First-principles data

We ran r²SCAN on Si diffusion along the (20-21)[1-210] symmetric tilt grain boundary in hcp Ru (remark: this method missed its lab check) and found that its segregation energy relative to the most stable site in bulk Ru (negative = favourable) is -0.66 eV.